## Zn₂Ag₂MgSr (P3̄m1)
r²SCAN results
average Bader volume of Sr: 21.2 Å3
average Bader volume of Mg: 6.7 Å3
average Bader volume of Ag: 28.7 Å3
average Bader volume of Zn: 22.4 Å3

## SnRhBa (P4/nmm)
r²SCAN results
average Bader volume of Ba: 33.1 Å3
average Bader volume of Rh: 22.1 Å3
average Bader volume of Sn: 32.2 Å3